Simulation summary

crystal & space group & case & functional & remark & result \\
\hline
anatase TiO2 (I41/amd) with Zr on 3.12% of the Ti sites (9.1×10²⁰ cm⁻³) & - & periodic array of neutral dopants, at the undoped r2SCAN lattice, no spin-orbit coupling & TASK on r²SCAN geometries & the same calculation in HSE06 missed its lab check & calculated shift in bandgap energy from the undoped to the doped crystal (host-like band edges) 0.037 eV \\
sapphire (aluminium oxide) & - & As replacing Al (As_Al), N↑ − N↓ equivalent to 0 μB at q = +2 and 1 μB at q = +1 & r2SCAN & one charge is never the lowest (negative U); this method missed its lab check & transition level ε(+1/+2) measured from the VBM 3.04 eV; transition level ε(+1/+2) measured down from the CBM 4.11 eV \\
amorphous Ga-Zn oxide (Ga:Zn = 1:2) & - & 10 O atoms (those within 4 Å of the defect) at interstitial H (charge -1; as H on metal; nearest metals Zn at 1.6 Å, Zn at 1.7 Å, Zn at 2.9 Å, Zn at 3.1 Å and Ga at 3.2 Å) & r2SCAN & not checked against measurements; a learned potential made the glass; usually not the lowest form at this charge; without the cell's charged background, about 0.2 eV higher per unit of positive charge & initial-state contribution to the mean oxygen 1s binding-energy shift from the same atoms in the absence of the defect -0.19 eV \\
hafnium mononitride & Fm3̄m & K in solid solution, element-rich limits at μ_i = μ_i(pure element) or where a vacancy formation energy reaches zero, other compounds neglected & RPBE on r²SCAN geometries & the same calculation in r2SCAN missed its lab check & activation energy for Hf-vacancy-mediated diffusion at equilibrium under Hf-rich conditions, referenced to the most stable site 4.93 eV; equilibrium activation energy Q for diffusion via Hf vacancies in the N-rich limit, measured from its lowest-energy site 4.17 eV \\
single Ir-for-Ni substitution 3.8 Å under the terminating Si plane of NiSi₂(111) & - & - & BEEF-vdW on rescaled rev-vdW-DF2 geometries & the same calculation in rev-vdW-DF2 missed its lab check on pure metals & substitution energy of Ir for Ni relative to solid Ir and ferromagnetic bulk Ni -0.65 eV \\
WSi2 & I4/mmm & Ge on Si's site, rich limits set by the pure elements or spontaneous vacancies, ignoring other compounds & PBEsol on r²SCAN geometries & not checked against measurements; may not be converged with the cell's size & heat of solution of bulk germanium at the W-rich limit 0.09 eV; heat of solution of bulk germanium at the Si-rich limit 0.76 eV \\
C & Fd-3m & N on C's site next to O on C's site, charge 0, spin 1/2, about Cs symmetry, nucleus: C with 4 C at 1.54 to 1.55 Å, 2.51 Å from the atom with the most spin, mean of 2 alike & PBEsol on HSE06 geometries & - & isotropic HFCC for ¹³C 15.4 MHz; b(¹³C) (where A∥ = a + 2b) 1.34 MHz; atomic spin population (Voronoi partitioning) 0.011 electrons \\
gaseous Ga(NH2)3 & - & name: triamidogallium & binary-encounter-Bethe (BEB) theory on G0W0 levels//ωB97X-D3(BJ) & not checked against measurements & Maxwellian electron-impact ionization rate coefficient at T_e = 2 eV 3.9e-16 m³/s; Maxwellian electron-impact ionization rate coefficient at T_e = 3 eV 2.8e-15 m³/s; Maxwellian electron-impact ionization rate coefficient at T_e = 5 eV 1.7e-14 m³/s; Maxwellian electron-impact ionization rate coefficient at T_e = 10 eV 8.1e-14 m³/s \\
amorphous-phase In₂O₃ & - & O atom (bonded to 4 In at 2.07 to 2.28 Å) (the lower in coupling of 2 such), melt-quench model no. 6, without defects & LAK on r²SCAN geometries & such values missed their lab check; a learned potential made the glass & C_Q(¹⁷O) -2.11 MHz \\
the reaction AlH2Br* → AlH2* + Br* on W(110) & - & - & rev-vdW-DF2 & this method missed its lab check & barrier height from the adsorbed reactant to the transition state 0.40 eV; E_a,app (from the gas-phase reactant) -3.00 eV \\
AlH3(N(CH3)3) adsorbed on Al/Cu-terminated η2-CuAl(001) (axes b < c < a) & - & - & r²SCAN+rVV10//rev-vdW-DF2 & the same calculation in rev-vdW-DF2 missed its lab check on binding energies & harmonic Gibbs free energy of adsorption at 10 Pa and 200 °C -1.07 eV; harmonic Gibbs free energy of adsorption at 10 Pa and 300 °C -0.79 eV; harmonic Gibbs free energy of adsorption at 10 Pa and 400 °C -0.51 eV \\
the reaction MoO2I2* → MoO2I* + I* on Mo(321) precovered with 12.6 NH per nm² & - & 1.11 nm² cell & rev-vdW-DF2 & this method missed its lab check on clean surfaces' barriers & E_a,app (from the gas-phase reactant) -3.63 eV; ΔE_TS relative to the clean surface (gas-phase reference for both) 3.24 eV \\
amorphous 1:3:2 indium-gallium-zinc oxide & - & O atom (neighbours Ga at 1.87 Å (which has 4 O), In at 2.14 Å (4 O), In at 2.15 Å (5 O); 3.89 Å from the defect) at interstitial H (charge -1; as H on metal; nearest metals In at 1.8 Å, In at 2.3 Å, Ga at 2.4 Å, Ga at 2.7 Å and Ga at 3.1 Å) & r²SCAN ΔSCF & not checked against measurements; a learned potential made the glass; usually not the lowest form at this charge; includes a lasting rearrangement of the glass; without the cell's charged background, about 0.2 eV higher per unit of positive charge & O 1s XPS binding energy shift vs. the mean over O atoms in the defect-free film -0.06 eV \\
Al–Sb bond oxidation in Al(OH)₂(H₂O)-SbH₂ (AlSb cluster model) by aqueous H₂O₂ & - & +3 explicit H₂O, c(etchant) = 1 mol/L, stepwise oxidation, alternative to the most favorable path found & LC-ωPBE-D3(BJ)/SMD//B3LYP-D4 & this method missed its lab check; the metal has fewer neighbors than in many solids, so may react far more easily than its film; the metal may hold too few waters; ωB97M-V's barriers on metals are below measured ones & Gibbs free energy barrier at 25 °C (largest rise from the reactants or any preceding minimum) 69.4 kJ mol⁻¹ \\
wurtzite GaN & P63mc & B on Ga's site next to Cd on Ga's site, charge 0, spin 1/2, about C1 symmetry & DD-PBE0 on HSE06 geometries & - & total boron spin population -0.01 electrons; total cadmium spin population 0.04 electrons; total gallium spin population -0.01 electrons; total nitrogen spin population 0.98 electrons \\
monoclinic zirconium oxide & P2₁/c & Ti–Mg complex (Ti_Zr–Mg_Zr), charge -1, spin 1/2, about C1 symmetry, nucleus: Zr with 7 O at 2.06 to 2.26 Å, 2.26 Å from the atom with the most spin & PBEsol on HSE06 geometries & this charge is never the stable one; the isotropic part lacks core polarization & ⁹¹Zr dipolar hyperfine term T (A∥ = a_iso + 2T) 0.21 MHz \\
Ir(hfac)(CO)2 adsorbed on Ir(111) precovered with 5.6 CO per nm² & - & 1.61 nm² cell, hfac: hexafluoroacetylacetonate & rev-vdW-DF2 & - & shortest bond from adsorbate Ir to surface Ir 2.73 angstrom; shortest C–Ir bond length between adsorbate and surface 1.94 angstrom; shortest O–Ir bond length between adsorbate and surface 2.08 angstrom; maximum Ir-C bond length within the adsorbate 2.11 angstrom; maximum C-O bond length within the adsorbate 1.43 angstrom; maximum Ir-O bond length within the adsorbate 2.14 angstrom \\
gas-phase protolysis Pt(MeCp)(CH3)2Cl + HCl → Pt(MeCp)(CH3)Cl2 + CH4 & - & - & PBE0-D3(BJ)//ωB97X-D3(BJ) & the same calculation in ωB97M-V missed its lab check on activation energies & relative enthalpy ΔH of the singlet TS in step 1 of 2 at 298 K (separated reactants as zero) 111.0 kJ mol⁻¹ \\
orthorhombic MgZnO₂ (Pmc2₁) doped with Hf at 3.12% of the Mg sites, i.e. 6.6×10²⁰ Hf per cm³ & - & non-SOC calculation, ordered alloy host at its undoped r2SCAN lattice constants, periodic neutral impurity array & LAK on r²SCAN geometries & not checked against measurements & E_F − E_C (rigid-band approximation, undoped host at the same electron concentration) 1.084 eV; g(E_F) of the undoped host in the rigid-band model at equal electron concentration 2.3e+21 per eV per cm³ \\
C on Si's site near the interface of SiO2 on 4H-SiC(1-100) & - & 0.3 Å into the 4H-SiC from interface 2, at a site bonded to 3 C + 1 O & HSE06 & one site in one model; includes a wider rearrangement of the stack; this method missed its lab check & effective correlation energy U (negative for negative-U behavior), charge state +1 -0.76 eV \\
β-Si₃N₄(0001) with surface group densities of 6.0 nm⁻² for NH₂ and 6.0 nm⁻² for NH & - & etch step (*N)2(*NH)Si(CF3) + HF(g) + H2O(g) → (*N)2SiF(CF3) + *NH2 + H2O(g) (HF breaking the Si-N back bond (to *NH), with H2O as the proton's relay), computational cell spanning 1.50 nm² in the surface plane & HSE06-D3(BJ)//r²SCAN+rVV10 with a ωB97M-V cluster correction & r2SCAN+rVV10 missed its lab check on barriers; a lower path may exist; the path runs on past a lower adduct & transition-state energy relative to the separated reactants 1.13 eV; back-reaction barrier from an intermediate 1.33 eV \\
ordered AlSb₀.₇₅As₀.₂₅ & P4̄3m & Pb replacing Al (Pb_Al), atomically ordered alloy & G0W0 from r²SCAN + r²SCAN+rVV10 relaxation energies & spin-orbit coupling matters here, and is left out; not converged with the cell's size; not checked against measurements & transition level ε(0/+1) measured from the VBM 1.11 eV \\
α-cristobalite SiO₂(101) slab with single (Q3) silanols at a coverage of 4.9 nm⁻² & - & O atom (in H5O3Si2; bonded to O and Si; accepting an H bond from O) of the adsorbed product of the step O-SiH2(SiH3)* + O3 → O-SiH(SiH3)(OOOH)* (earlier: Si3H8 binds at O-H and loses SiH3 as SiH4), 0.61 nm⁻² coverage & HSE06 ΔSCF on r²SCAN+rVV10 geometries & not checked against measurements; the product may have lower forms; less sure, as electrons probably drifted into a level that the hole pulls down & ΔBE(O 1s) vs. O bonded to O in O₃(g) -3.12 eV \\
gas-phase dissociation TaCl4(Me-amd) → TaCl3(Me-amd) + Cl & - & Me-amd: N,N'-dimethylacetamidinato & r²SCAN-D4//ωB97X-D3(BJ) & not checked against measurements & bond dissociation energy at 0 K 4.06 eV \\